bare (001) face of TiSi2 in the C54 structure (Strukturbericht notation), reaction C5H7O2* + H2 → Hacac + H* at a full inhibitor layer of acetylacetone (enol) (bound by Hacac → C5H7O2* + H*; 2.6 per nm²), 1.57 nm² periodic slab model by RPBE//r2SCAN+rVV10 (remark: r2SCAN+rVV10 missed its lab check on layers' densities and losses; from a constrained structure, not a true saddle; the slab has a lower form) -> ETS − EIS, with the adsorbed state as initial state (IS) 1.13 eV, transition-state energy referenced to the reactants at infinite separation 1.16 eV